Relaxed structures from a DFT study of interstitial H in amorphous Sn-Zn oxide (Sn:Zn = 1:1)

They can include metastable forms and reference structures, such as a clean host or a free molecule. Learned potentials proposed many of the starting structures, and made any amorphous part.

A periodic cell (HO93Sn31Zn31, charge +1), relaxed in r2SCAN:
156
Lattice="12.4516 0 0 0 12.4516 0 0 0 12.4516" pbc="T T T"
Sn 3.839 3.255 0.015
O 4.62 7.102 0.084
O 7.056 4.778 0.171
Zn 8.884 7.731 0.311
O 2.01 3.966 0.376
Zn 5.568 8.948 0.407
Zn 2.21 9.652 0.448
Sn 4.095 11.932 0.392
Zn 11.988 8.47 0.606
O 6.08 11.298 0.63
O 10.223 9.094 0.66
O 3.682 1.435 0.861
O 10.085 6.246 0.897
O 9.455 3.174 0.971
Sn 5.857 5.941 1.246
O 7.075 7.701 1.157
O 11.975 4.455 1.317
O 0.491 6.853 1.348
O 7.203 1.576 1.406
O 0.727 0.757 1.496
Sn 0.663 2.805 1.484
O 4.602 4.309 1.619
Sn 7.712 11.903 1.666
O 9.685 12.119 2.078
O 5.332 9.398 2.35
O 8.139 9.961 2.281
O 12.234 10.293 2.338
O 3.596 11.619 2.331
O 2.335 9.03 2.389
Sn 10.208 10.119 2.411
Zn 1.977 7.122 2.515
Sn 11.395 6.12 2.57
Zn 8.888 3.943 2.655
Zn 3.113 0.99 2.847
O 2.145 2.869 2.97
Zn 0.218 12.056 2.958
Zn 10.318 1.206 3.15
O 5.847 6.651 3.115
Sn 6.946 8.535 3.12
O 11.848 2.522 3.159
O 6.998 4.111 3.162
O 11.154 8.008 3.219
Sn 6.729 2.006 3.397
O 2.959 5.775 3.377
O 4.72 2.079 3.518
Sn 3.8 9.932 3.472
O 6.943 12.424 3.489
Sn 3.805 3.928 3.61
O 9.974 5.117 3.56
Zn 0.388 9.054 3.829
O 8.801 2.218 3.884
O 1.589 0.41 4.154
O 8.135 7.269 4.18
O 11.285 0.05 4.312
O 12.424 5.525 4.308
O 9.857 9.961 4.417
Zn 0.897 2.197 4.466
Zn 11.263 3.945 4.479
Sn 6.852 5.634 4.601
O 4.456 8.388 4.702
O 1.569 7.744 4.84
Zn 9.87 7.976 4.774
O 6.739 9.66 4.914
O 4.894 5.091 4.994
Sn 3.432 6.696 5.118
O 3.321 10.924 5.139
Zn 7.192 11.545 5.221
O 6.63 2.169 5.44
O 0.175 10.269 5.403
O 3.373 3.005 5.517
Sn 10.728 11.248 5.715
Zn 4.694 1.628 5.872
Sn 8.527 2.678 5.885
O 8.09 4.63 5.857
Sn 1.459 11.863 5.878
O 10.497 2.961 5.989
O 0.676 3.091 6.104
Sn 0.351 6.56 6.073
O 2.151 5.56 6.249
O 11.038 7.519 6.225
Sn 5.908 8.597 6.391
O 8.801 11.847 6.403
O 6.638 6.694 6.453
O 5.702 12.328 6.464
O 2.927 0.595 6.781
O 4.148 7.259 6.931
O 12.18 12.341 6.92
Sn 2.401 3.767 7.069
Sn 4.028 11.398 7.114
Zn 8.532 5.704 7.336
Zn 0.145 9.594 7.376
O 10.509 9.972 7.36
O 2.032 10.544 7.406
Sn 11.724 3.432 7.555
O 12.151 5.372 7.589
O 4.707 9.63 7.601
Zn 5.282 5.928 7.749
Zn 2.936 8.567 7.678
O 8.225 2.015 7.752
O 1.09 7.871 7.758
O 7.362 9.309 7.77
Zn 6.671 0.846 7.935
Zn 10.421 8.055 8.023
O 4.059 4.457 8.164
Sn 8.807 10.873 8.229
O 9.84 4.516 8.335
O 5.091 1.774 8.547
O 8.813 7.093 8.496
O 1.176 3.292 8.586
Zn 11.73 0.472 8.713
O 10.941 2.265 8.993
O 7.268 11.889 9.144
O 3.651 11.478 9.201
Sn 8.981 3.003 9.337
Zn 11.144 5.722 9.347
Zn 1.661 11.311 9.277
O 10.165 11.969 9.313
O 6.978 4.106 9.364
O 0.266 9.962 9.431
O 5.678 6.858 9.508
Sn 5.063 3.455 9.596
Sn 7.546 8.278 9.562
O 11.456 7.586 9.677
O 3.12 8.403 9.734
Zn 3.85 0.809 9.767
O 9.08 9.639 9.847
O 0.883 0.516 9.934
Sn 0.954 8.036 9.933
Zn 4.28 9.907 10.178
Zn 1.233 2.628 10.345
Zn 10.964 10.281 10.343
O 3.29 2.489 10.565
Zn 7.39 5.482 10.71
O 1.962 6.338 10.701
Sn 3.965 6.706 10.667
O 6.22 9.542 10.659
O 8.476 1.704 10.844
O 9.033 4.219 11.02
O 11.879 4.995 11.012
Sn 6.797 11.436 11.042
Zn 9.756 0.204 11.134
O 4.48 4.764 11.079
O 8.004 7.196 11.136
O 5.154 0.172 11.154
H 5.625 1.553 11.474
O 5.796 2.563 11.566
O 0.919 8.767 11.823
O 11.307 11.661 11.775
O 0.148 2.237 11.928
Sn 0.509 0.226 11.983
O 2.166 11.59 12.104
O 8.386 11.744 12.138
Zn 0.966 5.546 12.211
O 4.021 9.946 12.17
Sn 7.746 2.866 12.369
Sn 10.508 4.574 12.353

A periodic cell (HO93Sn31Zn31, charge +1), relaxed in HSE06:
156
Lattice="12.4516 0 0 0 12.4516 0 0 0 12.4516" pbc="T T T"
Sn 3.839 3.252 0.019
O 4.628 7.092 0.078
O 7.044 4.777 0.18
Zn 8.884 7.723 0.317
O 2.019 3.953 0.391
Zn 5.554 8.946 0.421
Zn 2.211 9.66 0.431
Sn 4.1 11.933 0.396
O 6.08 11.307 0.637
Zn 11.994 8.482 0.66
O 10.213 9.09 0.702
O 3.705 1.434 0.856
O 10.097 6.24 0.901
O 9.441 3.194 0.963
Sn 5.851 5.943 1.246
O 7.07 7.699 1.165
O 11.97 4.43 1.316
O 7.215 1.595 1.416
O 0.493 6.832 1.359
O 0.709 0.756 1.489
Sn 0.669 2.794 1.481
O 4.597 4.319 1.614
Sn 7.698 11.916 1.67
O 9.663 12.122 2.081
O 8.124 9.979 2.303
O 12.208 10.284 2.346
O 3.612 11.613 2.328
O 2.344 9.03 2.38
O 5.331 9.391 2.362
Sn 10.188 10.145 2.414
Zn 1.974 7.124 2.529
Sn 11.41 6.099 2.569
Zn 8.876 3.952 2.656
Zn 3.133 0.986 2.848
O 2.157 2.861 2.961
Zn 0.212 12.052 2.955
O 5.851 6.645 3.104
Sn 6.945 8.533 3.117
Zn 10.309 1.207 3.173
O 11.862 2.51 3.159
O 6.996 4.112 3.184
O 11.17 7.971 3.221
Sn 6.733 2.017 3.404
O 2.953 5.764 3.387
O 4.731 2.102 3.517
O 9.989 5.11 3.546
Sn 3.794 9.921 3.465
O 6.949 12.444 3.488
Sn 3.804 3.93 3.606
Zn 0.35 9.043 3.848
O 8.796 2.23 3.901
O 1.584 0.394 4.157
O 8.116 7.268 4.178
O 11.265 0.021 4.309
O 12.421 5.521 4.315
O 9.883 9.943 4.41
Zn 0.918 2.191 4.459
Zn 11.268 3.934 4.469
Sn 6.834 5.643 4.602
O 4.441 8.378 4.692
O 1.564 7.728 4.838
Zn 9.877 7.951 4.755
O 6.726 9.647 4.913
O 4.885 5.097 4.976
Sn 3.424 6.692 5.115
O 3.32 10.913 5.125
Zn 7.179 11.54 5.221
O 6.637 2.166 5.441
O 0.178 10.27 5.406
O 3.371 3.017 5.521
Sn 10.732 11.228 5.717
Zn 4.699 1.644 5.892
Sn 8.515 2.709 5.888
O 8.065 4.645 5.859
Sn 1.459 11.853 5.873
O 10.478 2.988 5.996
O 0.67 3.089 6.097
Sn 0.349 6.553 6.069
O 11.047 7.51 6.224
O 2.146 5.565 6.252
O 6.611 6.702 6.439
Sn 5.899 8.593 6.382
O 8.808 11.813 6.404
O 5.699 12.327 6.476
O 2.929 0.576 6.76
O 4.134 7.258 6.915
O 12.184 12.329 6.906
Sn 2.391 3.777 7.058
Sn 4.026 11.391 7.091
Zn 8.533 5.701 7.347
Zn 0.158 9.587 7.377
O 10.516 9.971 7.361
O 2.036 10.548 7.391
Sn 11.724 3.431 7.538
O 12.15 5.358 7.575
O 4.698 9.627 7.567
O 8.225 2.047 7.749
Zn 2.934 8.558 7.686
Zn 5.253 5.94 7.758
O 1.091 7.865 7.768
O 7.341 9.316 7.78
Zn 6.687 0.845 7.945
Zn 10.423 8.047 8.024
O 4.052 4.438 8.159
Sn 8.81 10.866 8.227
O 9.836 4.529 8.349
O 8.791 7.117 8.48
O 5.114 1.79 8.556
O 1.179 3.29 8.565
Zn 11.722 0.478 8.696
O 10.934 2.276 8.963
O 3.664 11.477 9.177
O 7.294 11.893 9.161
Sn 8.981 3.021 9.337
Zn 1.673 11.32 9.254
O 10.164 11.966 9.303
O 6.966 4.106 9.383
Zn 11.183 5.707 9.354
O 0.288 9.957 9.431
O 5.645 6.853 9.517
Sn 5.057 3.464 9.599
Sn 7.556 8.296 9.56
O 11.48 7.575 9.665
O 3.117 8.399 9.747
Zn 3.898 0.801 9.76
O 9.09 9.64 9.832
O 0.877 0.506 9.929
Sn 0.957 8.044 9.944
Zn 4.285 9.908 10.172
Zn 1.265 2.594 10.317
Zn 10.985 10.304 10.322
O 3.313 2.48 10.571
O 6.23 9.557 10.648
Zn 7.391 5.489 10.721
O 1.965 6.356 10.716
Sn 3.959 6.701 10.676
O 8.489 1.736 10.844
O 9.035 4.23 11.024
O 11.872 4.984 11.032
Sn 6.794 11.436 11.046
Zn 9.746 0.204 11.123
O 4.459 4.756 11.078
O 7.991 7.215 11.128
O 5.162 0.159 11.163
H 5.632 1.57 11.487
O 5.8 2.567 11.576
O 0.899 8.769 11.831
O 11.317 11.682 11.759
O 0.194 2.227 11.923
Sn 0.516 0.229 11.979
O 2.172 11.611 12.117
O 8.364 11.775 12.14
Zn 0.968 5.529 12.214
O 4.026 9.961 12.166
Sn 7.745 2.875 12.368
Sn 10.502 4.58 12.361

A periodic cell (HO93Sn31Zn31, charge +1), relaxed in r2SCAN:
156
Lattice="12.4516 0 0 0 12.4516 0 0 0 12.4516" pbc="T T T"
O 4.653 7.104 0.075
O 7.121 4.819 0.201
O 2.08 3.928 0.304
Zn 8.898 7.709 0.291
Zn 5.588 8.934 0.379
Sn 4.074 11.891 0.418
Zn 11.941 8.351 0.54
Zn 2.135 9.658 0.456
O 10.225 9.085 0.649
O 6.062 11.323 0.681
O 3.841 1.504 0.839
O 10.159 6.251 0.827
O 9.407 3.148 0.901
O 7.121 7.688 1.175
O 12.002 4.421 1.278
Sn 5.89 5.959 1.253
O 0.522 6.822 1.304
O 7.178 1.578 1.418
O 0.663 0.754 1.489
Sn 0.722 2.79 1.458
O 4.63 4.32 1.583
Sn 7.708 11.919 1.691
H 4.173 1.664 1.765
O 9.684 12.126 2.093
O 5.372 9.348 2.326
O 8.154 9.974 2.265
O 3.607 11.624 2.346
O 2.321 9.035 2.396
Sn 10.226 10.125 2.387
O 12.241 10.317 2.383
Sn 11.424 6.089 2.534
Zn 1.996 7.123 2.47
Zn 8.864 3.916 2.582
O 2.087 2.998 2.982
Zn 0.242 12.078 2.981
Zn 10.341 1.202 3.15
O 11.841 2.512 3.133
O 5.863 6.664 3.132
Sn 7.004 8.527 3.115
O 6.99 4.094 3.159
O 11.19 7.974 3.203
O 4.679 2.007 3.296
O 2.993 5.798 3.333
Sn 6.721 2.006 3.407
Sn 3.846 9.886 3.426
O 9.968 5.087 3.477
O 6.908 12.426 3.513
Sn 3.791 3.904 3.558
Zn 3.493 0.47 3.818
O 8.794 2.2 3.885
Zn 0.384 9.065 3.851
O 8.173 7.248 4.178
O 1.567 0.403 4.256
O 12.404 5.49 4.301
O 11.283 0.049 4.352
Zn 0.921 2.26 4.389
Zn 11.227 3.923 4.432
O 9.842 9.924 4.385
Sn 6.86 5.623 4.593
O 4.385 8.407 4.721
O 1.557 7.731 4.85
Zn 9.911 7.941 4.763
O 4.887 5.048 4.948
O 6.733 9.635 4.903
O 3.639 11.206 4.951
Sn 3.428 6.665 5.101
Zn 7.1 11.537 5.249
O 6.618 2.232 5.432
O 0.111 10.314 5.433
O 3.463 2.902 5.499
Sn 10.628 11.226 5.705
O 8.105 4.633 5.849
Sn 8.546 2.688 5.874
O 10.519 2.955 5.97
Sn 1.23 12.014 6.031
O 0.723 2.963 6.12
Sn 0.365 6.523 6.055
O 2.157 5.478 6.186
O 11.098 7.564 6.235
Zn 4.887 1.875 6.331
O 6.613 6.683 6.418
Sn 5.887 8.586 6.382
O 8.725 11.821 6.417
O 5.71 12.373 6.534
O 2.79 0.628 6.862
O 4.133 7.219 6.919
Sn 2.433 3.695 7.037
Sn 3.976 11.45 7.03
O 11.981 12.402 6.987
Zn 0.106 9.493 7.294
O 10.439 9.942 7.34
O 2.014 10.555 7.255
Zn 8.467 5.66 7.388
Sn 11.758 3.398 7.534
O 4.637 9.659 7.481
O 12.177 5.338 7.556
O 8.247 2.019 7.737
Zn 5.281 5.908 7.746
Zn 2.952 8.567 7.663
O 1.127 7.842 7.751
O 7.293 9.311 7.787
Zn 6.772 0.778 7.999
Zn 10.366 8.028 8.034
O 4.138 4.36 8.075
Sn 8.775 10.824 8.244
O 9.868 4.519 8.293
O 5.144 1.789 8.437
O 8.75 7.09 8.495
O 1.203 3.299 8.579
Zn 11.666 0.471 8.817
O 10.954 2.285 9.006
O 3.59 11.494 9.114
Zn 1.635 11.307 9.201
O 7.265 11.843 9.202
Sn 9.009 3.024 9.319
O 7.025 4.196 9.254
Zn 11.188 5.692 9.321
O 0.244 9.96 9.335
O 10.108 11.942 9.332
O 5.659 6.95 9.446
Sn 5.154 3.448 9.585
Sn 7.477 8.271 9.572
O 11.46 7.564 9.652
O 3.115 8.48 9.726
Zn 3.914 0.805 9.752
O 9.073 9.582 9.837
O 0.862 0.485 9.933
Sn 0.948 8.058 9.907
Zn 4.229 10.024 10.24
Zn 1.279 2.608 10.328
Zn 10.955 10.268 10.325
O 3.323 2.48 10.514
Sn 3.975 6.797 10.649
Zn 7.444 5.471 10.714
O 1.971 6.406 10.706
O 6.187 9.547 10.717
O 8.472 1.722 10.807
O 4.45 4.852 10.944
O 9.056 4.251 10.967
O 11.901 4.955 10.984
Zn 9.719 0.205 11.14
O 7.953 7.208 11.15
Sn 6.752 11.454 11.098
O 5.003 12.41 11.117
O 5.795 2.703 11.464
O 0.84 8.842 11.779
O 11.281 11.655 11.754
O 0.186 2.233 11.904
Sn 0.48 0.218 11.984
O 2.156 11.621 12.149
Zn 0.998 5.49 12.157
O 3.967 9.901 12.23
O 8.359 11.771 12.163
Sn 7.646 2.844 12.324
Sn 3.952 3.343 12.334
Sn 10.52 4.53 12.323

A periodic cell (HO93Sn31Zn31, charge +1), relaxed in HSE06:
156
Lattice="12.4516 0 0 0 12.4516 0 0 0 12.4516" pbc="T T T"
O 4.663 7.097 0.063
O 7.118 4.819 0.21
O 2.093 3.918 0.322
Zn 8.9 7.702 0.294
Zn 5.579 8.932 0.381
Zn 2.139 9.666 0.442
Sn 4.082 11.891 0.417
Zn 11.944 8.352 0.583
O 10.219 9.081 0.691
O 6.064 11.334 0.682
O 3.876 1.504 0.837
O 10.174 6.246 0.834
O 9.392 3.17 0.891
Sn 5.889 5.963 1.246
O 7.119 7.686 1.179
O 11.995 4.393 1.284
O 0.524 6.797 1.314
O 7.188 1.595 1.428
O 0.649 0.754 1.485
Sn 0.729 2.781 1.46
O 4.627 4.333 1.577
Sn 7.696 11.93 1.694
H 4.196 1.668 1.759
O 9.665 12.129 2.097
O 5.374 9.341 2.329
O 8.139 9.991 2.285
O 3.622 11.61 2.335
O 2.335 9.031 2.389
Sn 10.208 10.149 2.392
O 12.216 10.309 2.397
Sn 11.44 6.067 2.538
Zn 2.004 7.122 2.466
Zn 8.852 3.926 2.584
O 2.102 2.988 2.974
Zn 0.229 12.076 2.98
O 11.859 2.495 3.14
O 5.868 6.656 3.114
Sn 7.003 8.525 3.108
Zn 10.331 1.202 3.177
O 6.987 4.093 3.178
O 11.208 7.936 3.208
O 4.687 2.021 3.304
O 2.979 5.786 3.347
Sn 6.723 2.015 3.414
Sn 3.849 9.873 3.417
O 9.985 5.077 3.465
O 6.916 12.445 3.511
Sn 3.793 3.907 3.552
Zn 3.491 0.454 3.803
O 8.788 2.212 3.901
Zn 0.349 9.051 3.872
O 8.153 7.245 4.171
O 1.561 0.378 4.263
O 12.403 5.486 4.311
O 11.259 0.021 4.356
Zn 0.948 2.249 4.389
Zn 11.236 3.909 4.425
O 9.861 9.905 4.38
Sn 6.839 5.632 4.59
Zn 9.916 7.914 4.745
O 4.375 8.392 4.703
O 4.876 5.054 4.927
O 1.551 7.721 4.863
O 6.72 9.623 4.897
O 3.662 11.19 4.932
Sn 3.413 6.665 5.098
Zn 7.085 11.533 5.248
O 6.627 2.231 5.434
O 0.106 10.311 5.442
O 3.462 2.919 5.514
Sn 10.625 11.203 5.71
O 8.081 4.649 5.846
Sn 8.537 2.719 5.875
O 10.502 2.979 5.978
Sn 1.219 12.001 6.031
O 0.716 2.98 6.11
Sn 0.358 6.517 6.055
O 2.153 5.49 6.199
O 11.095 7.543 6.239
Zn 4.896 1.899 6.343
O 6.586 6.694 6.4
Sn 5.875 8.585 6.369
O 8.727 11.786 6.421
O 5.701 12.378 6.543
O 2.781 0.606 6.835
O 4.122 7.225 6.901
Sn 2.423 3.712 7.031
Sn 3.971 11.448 7.007
O 11.979 12.388 6.979
O 2.012 10.558 7.245
Zn 0.115 9.49 7.305
O 10.441 9.938 7.346
Zn 8.475 5.66 7.391
O 4.624 9.662 7.443
Sn 11.758 3.399 7.52
O 12.183 5.325 7.552
O 8.249 2.047 7.732
Zn 5.257 5.923 7.747
Zn 2.948 8.561 7.67
O 1.123 7.84 7.769
O 7.267 9.316 7.794
Zn 6.784 0.781 8.002
Zn 10.363 8.02 8.042
O 4.133 4.353 8.078
Sn 8.771 10.814 8.244
O 9.867 4.53 8.301
O 5.164 1.81 8.446
O 8.724 7.109 8.478
O 1.206 3.286 8.557
Zn 11.653 0.48 8.805
O 10.945 2.298 8.978
O 3.602 11.498 9.092
Zn 1.646 11.318 9.186
O 7.283 11.849 9.215
Sn 9.009 3.045 9.317
O 7.02 4.197 9.272
Zn 11.224 5.676 9.333
O 0.261 9.958 9.346
O 10.102 11.936 9.325
O 5.636 6.958 9.449
Sn 5.153 3.461 9.592
O 11.478 7.554 9.646
Sn 7.472 8.278 9.565
Zn 3.96 0.804 9.742
O 3.115 8.477 9.737
O 9.068 9.58 9.826
O 0.853 0.477 9.931
Sn 0.95 8.064 9.918
Zn 4.233 10.026 10.229
Zn 1.309 2.573 10.303
Zn 10.966 10.29 10.309
O 3.346 2.476 10.519
Zn 7.464 5.476 10.725
O 1.976 6.423 10.715
Sn 3.972 6.795 10.65
O 6.194 9.557 10.71
O 8.481 1.758 10.807
O 4.43 4.851 10.942
O 9.074 4.266 10.965
O 11.901 4.943 11.007
Zn 9.706 0.209 11.13
O 7.944 7.226 11.141
Sn 6.754 11.448 11.098
O 5.011 12.393 11.12
O 5.798 2.725 11.471
O 11.289 11.678 11.742
O 0.83 8.832 11.79
O 0.233 2.223 11.904
Sn 0.486 0.222 11.983
Zn 1.007 5.474 12.157
O 3.971 9.915 12.223
O 2.162 11.641 12.161
O 8.339 11.801 12.165
Sn 7.643 2.85 12.326
Sn 3.956 3.343 12.336
Sn 10.517 4.537 12.333

A periodic cell (HO93Sn31Zn31, charge -1), relaxed in r2SCAN:
156
Lattice="12.4516 0 0 0 12.4516 0 0 0 12.4516" pbc="T T T"
O 7.098 4.838 0.191
O 2.059 3.906 0.326
Zn 8.892 7.723 0.325
Zn 5.562 8.931 0.346
Sn 4.081 11.937 0.395
Zn 2.167 9.666 0.462
O 10.183 9.102 0.722
O 6.065 11.34 0.67
Zn 11.979 8.518 0.751
O 3.647 1.422 0.857
O 9.397 3.16 0.929
O 10.078 6.226 0.93
O 7.058 7.734 1.124
Sn 5.817 5.971 1.18
O 11.998 4.446 1.274
O 7.202 1.596 1.438
Sn 0.699 2.788 1.441
O 0.474 6.869 1.396
O 0.686 0.744 1.476
O 4.604 4.332 1.59
Sn 7.685 11.95 1.673
O 9.661 12.154 2.079
O 5.299 9.372 2.325
O 8.101 10.005 2.311
O 12.193 10.293 2.341
O 3.571 11.618 2.338
O 2.286 9.045 2.414
Sn 10.161 10.17 2.43
Zn 8.862 3.929 2.612
Sn 11.392 6.097 2.582
Zn 1.93 7.132 2.598
Zn 3.143 0.994 2.865
O 2.148 2.879 2.956
Zn 0.216 12.057 2.951
Zn 10.328 1.236 3.138
O 11.863 2.529 3.139
O 5.861 6.64 3.077
Sn 6.925 8.534 3.094
O 7.005 4.094 3.189
O 11.164 7.984 3.241
Sn 6.72 2.006 3.432
O 4.733 2.108 3.421
O 2.961 5.766 3.377
O 9.975 5.067 3.543
Sn 3.786 9.925 3.461
O 6.935 12.431 3.517
Sn 3.832 3.928 3.571
Zn 0.365 9.058 3.841
O 8.799 2.208 3.906
O 1.576 0.429 4.141
O 8.149 7.269 4.133
O 11.259 0.034 4.282
O 12.419 5.507 4.33
Zn 0.93 2.242 4.448
O 9.848 9.96 4.427
Zn 11.264 3.925 4.483
Sn 6.868 5.636 4.583
O 4.447 8.381 4.689
O 1.578 7.718 4.811
Zn 9.869 7.973 4.772
O 6.735 9.635 4.907
O 4.91 5.085 4.962
Sn 3.463 6.675 5.119
O 3.314 10.937 5.117
Zn 7.175 11.523 5.232
O 0.168 10.293 5.383
O 6.619 2.179 5.476
O 3.39 2.977 5.477
Sn 10.723 11.26 5.718
O 8.116 4.635 5.844
Sn 8.537 2.686 5.895
Sn 1.451 11.898 5.871
O 10.517 2.953 5.997
Zn 4.74 1.718 6.143
O 0.706 3.077 6.118
Sn 0.379 6.566 6.09
O 11.074 7.55 6.205
O 2.181 5.553 6.265
O 6.669 6.682 6.424
Sn 5.924 8.575 6.401
O 8.793 11.841 6.406
O 5.725 12.279 6.486
O 2.941 0.606 6.78
O 4.208 7.227 6.918
O 12.159 12.39 6.886
Sn 2.456 3.746 7.06
Sn 4.017 11.372 7.083
Zn 8.515 5.715 7.338
Zn 0.182 9.573 7.343
O 10.518 9.984 7.346
O 1.996 10.575 7.361
Sn 11.75 3.447 7.562
O 12.147 5.388 7.589
O 4.683 9.598 7.57
O 8.266 1.994 7.749
O 1.107 7.865 7.739
Zn 5.304 5.91 7.833
Zn 2.978 8.475 7.772
O 7.363 9.317 7.772
Zn 6.742 0.784 7.94
O 4.244 4.246 8.007
Zn 10.461 8.072 8.01
Sn 8.81 10.847 8.233
O 9.85 4.525 8.315
O 5.142 1.72 8.474
O 8.858 7.124 8.452
O 1.211 3.338 8.59
Zn 11.709 0.478 8.696
O 10.957 2.281 8.989
H 3.458 6.163 8.958
O 3.617 11.471 9.131
Zn 1.654 11.322 9.233
O 7.295 11.863 9.174
Sn 8.982 3.029 9.331
O 7.017 4.111 9.302
O 10.157 11.973 9.3
Zn 11.126 5.748 9.356
O 0.232 9.996 9.386
O 5.913 6.888 9.486
Sn 5.14 3.374 9.625
Sn 7.557 8.248 9.571
O 11.463 7.611 9.674
Zn 3.919 0.778 9.752
O 3.01 8.566 9.791
O 9.094 9.631 9.848
O 0.855 0.511 9.906
Sn 0.923 8.128 10.031
Zn 1.285 2.596 10.328
Zn 4.245 9.997 10.266
Zn 10.959 10.287 10.357
O 3.305 2.439 10.511
Sn 3.875 6.655 10.551
Zn 7.348 5.518 10.693
O 6.223 9.535 10.708
O 8.493 1.72 10.824
O 9.003 4.245 10.997
O 4.468 4.739 11.044
O 11.833 4.977 11.007
O 1.844 6.539 10.961
Zn 9.734 0.223 11.115
O 8.151 7.177 11.12
Sn 6.778 11.443 11.068
O 5.034 12.384 11.089
O 5.797 2.601 11.517
O 11.273 11.679 11.773
O 0.159 2.223 11.897
O 0.741 9.002 11.858
Sn 0.495 0.214 11.956
O 2.155 11.606 12.087
O 8.373 11.768 12.149
O 3.979 9.931 12.247
Sn 7.641 2.861 12.323
Sn 10.461 4.567 12.344
Zn 0.924 5.488 12.266
Sn 3.936 3.202 12.412
O 4.638 7.101 12.4

A periodic cell (HO93Sn31Zn31, charge -1), relaxed in HSE06:
156
Lattice="12.4516 0 0 0 12.4516 0 0 0 12.4516" pbc="T T T"
O 7.087 4.84 0.194
O 2.071 3.895 0.348
Zn 8.891 7.716 0.331
Zn 5.546 8.928 0.358
Sn 4.085 11.933 0.4
Zn 2.161 9.676 0.463
O 6.063 11.345 0.674
Zn 11.976 8.522 0.797
O 10.171 9.099 0.765
O 3.676 1.416 0.855
O 9.38 3.183 0.917
O 10.096 6.223 0.93
O 7.051 7.733 1.133
Sn 5.815 5.971 1.181
O 11.988 4.417 1.277
O 7.21 1.615 1.443
Sn 0.707 2.781 1.443
O 0.479 6.843 1.406
O 0.667 0.747 1.47
O 4.604 4.337 1.587
Sn 7.67 11.964 1.675
O 9.639 12.161 2.078
O 5.293 9.365 2.338
O 8.085 10.026 2.329
O 3.585 11.61 2.338
O 2.286 9.046 2.419
Sn 10.142 10.199 2.433
O 12.167 10.292 2.35
Zn 8.852 3.944 2.608
Sn 11.409 6.077 2.58
Zn 1.923 7.13 2.62
Zn 3.164 0.99 2.865
O 2.163 2.868 2.95
Zn 0.207 12.059 2.951
O 11.878 2.517 3.143
O 5.864 6.637 3.065
Sn 6.922 8.537 3.089
Zn 10.318 1.238 3.161
O 7.005 4.1 3.206
O 11.189 7.949 3.24
Sn 6.726 2.02 3.435
O 4.744 2.128 3.427
O 2.96 5.754 3.388
O 6.942 0.002 3.515
O 9.988 5.064 3.528
Sn 3.778 9.913 3.461
Sn 3.833 3.93 3.567
O 8.796 2.224 3.918
Zn 0.339 9.053 3.854
O 1.571 0.412 4.148
O 8.13 7.273 4.127
O 11.233 0.005 4.279
O 12.418 5.502 4.335
Zn 0.952 2.236 4.444
O 9.871 9.943 4.418
Zn 11.268 3.917 4.472
Sn 6.852 5.65 4.581
Zn 9.879 7.95 4.749
O 4.432 8.369 4.682
O 1.576 7.698 4.803
O 4.907 5.09 4.945
O 6.717 9.629 4.903
Sn 3.459 6.668 5.118
O 3.311 10.924 5.109
Zn 7.159 11.523 5.23
O 0.17 10.293 5.385
O 6.63 2.178 5.473
O 3.395 2.992 5.488
Sn 10.726 11.238 5.72
O 8.096 4.652 5.842
Sn 8.527 2.718 5.894
Sn 1.448 11.889 5.869
O 10.501 2.979 6.001
Zn 4.744 1.726 6.148
O 0.706 3.073 6.113
Sn 0.377 6.562 6.085
O 11.072 7.525 6.203
O 2.178 5.555 6.265
O 6.649 6.697 6.406
Sn 5.914 8.574 6.391
O 8.798 11.804 6.409
O 5.718 12.282 6.499
O 2.941 0.588 6.76
O 4.199 7.222 6.907
O 12.159 12.377 6.873
Sn 2.45 3.759 7.055
Sn 4.012 11.368 7.066
Zn 8.532 5.717 7.34
Zn 0.195 9.569 7.348
O 10.526 9.978 7.349
O 1.994 10.585 7.354
Sn 11.754 3.442 7.542
O 4.667 9.595 7.534
O 12.155 5.37 7.575
O 8.264 2.028 7.742
O 1.103 7.859 7.724
Zn 5.291 5.921 7.841
Zn 2.974 8.457 7.779
O 7.338 9.325 7.78
Zn 6.755 0.788 7.95
O 4.226 4.248 8.026
Zn 10.463 8.059 8.012
Sn 8.807 10.834 8.229
O 9.851 4.539 8.325
O 8.836 7.149 8.433
O 5.161 1.74 8.485
O 1.215 3.328 8.569
Zn 11.699 0.483 8.681
O 10.949 2.292 8.956
H 3.461 6.17 8.968
O 3.629 11.472 9.113
Zn 1.663 11.329 9.22
O 7.315 11.868 9.187
Sn 8.981 3.053 9.328
O 7.01 4.11 9.321
O 10.152 11.966 9.287
Zn 11.181 5.725 9.362
O 0.252 9.986 9.398
O 5.912 6.896 9.491
Sn 5.136 3.385 9.634
Sn 7.55 8.253 9.563
Zn 3.963 0.774 9.746
O 11.494 7.594 9.66
O 3.004 8.56 9.798
O 9.091 9.63 9.835
O 0.847 0.499 9.904
Sn 0.927 8.134 10.053
Zn 1.313 2.567 10.303
Zn 4.24 9.997 10.264
Zn 10.969 10.31 10.335
O 3.324 2.43 10.521
Sn 3.872 6.647 10.559
Zn 7.358 5.53 10.698
O 6.225 9.542 10.7
O 8.505 1.758 10.821
O 9.015 4.262 10.995
O 4.449 4.732 11.046
O 11.839 4.963 11.028
O 1.851 6.548 10.969
Zn 9.717 0.226 11.098
O 8.145 7.2 11.114
Sn 6.776 11.433 11.068
O 5.039 12.364 11.096
O 5.799 2.617 11.523
O 11.277 11.704 11.754
O 0.203 2.215 11.894
O 0.73 8.984 11.879
Sn 0.497 0.219 11.954
O 2.154 11.622 12.106
O 8.348 11.801 12.148
O 3.976 9.94 12.246
Sn 7.638 2.871 12.319
Sn 10.459 4.573 12.349
Zn 0.935 5.476 12.27
Sn 3.939 3.197 12.418
O 4.648 7.088 12.394
